Simulation summary

Q: What does HSE06 ΔSCF on r²SCAN+rVV10 geometries give for a surface Ti atom (bonded to 6 O; 1.5 Å below the adsorbate-free surface's top heavy atom) beside intact adsorbed MoF6 on surface-hydroxylated anatase TiO2(001) (4.7 OH_t/nm²) (coverage 0.78 per nm²) (remark: its lab check passed, but had no case like this; the real surface's full reconstruction is left out; at best metastable, as a reacted form is lower; less sure for a transition metal in a compound)?
A: The ΔEB(Ti 2p3/2) relative to the substrate line is -0.09 eV.